| formula | symmetry | system | method | average nearest-neighbor distance [Å] | z_max − z_min of the slab's atomic positions [Å] | shortest interatomic distance [Å] |
|---|---|---|---|---|---|---|
| GeSiO4 | Cmmm, #65 | (0 1 0) surface, 6.1-Å-thick slab | DFT (PBEsol) | 1.787 | 5.622 | 1.697 |